Calculated properties

crystal & symmetry & functional & remark & energy of mixing from KMnFeAs2 and NaMnFeAs2 in the Cmme structure [meV/atom] \\
\hline
ordered K$_{0.5}$Na$_{0.5}$MnFeAs$_{2}$ & Cmm2, no. 35 & LDA & doubtful: it includes the strain energy of another functional's geometry & 9.468 \\